First-principles data

compound & symmetry & case & functional & density of states within about 0.2 eV of the Fermi energy [states/eV per atom] \\
\hline
trigonal SnZrTe₄ & P3̄m1, trigonal & (0001) in-plane biaxial strain of -0.5% & rVV10 & 0.412 \\